Computed values

Ti<sub>4</sub>C<sub>2</sub>SbP in P-6m2, No. 187 / DFT-PBEsol / elastic stiffness constant C<sub>33</sub>: 312.7 GPa / elastic stiffness constant C<sub>44</sub>: 131.2 GPa / Hill-averaged Poisson ratio: 0.258 / longitudinal acoustic velocity (polycrystalline average): 7.266 km s⁻¹ / v<sub>t</sub> (polycrystal): 4.153 km s⁻¹ / Debye temperature from elastic wave velocities: 578.9 K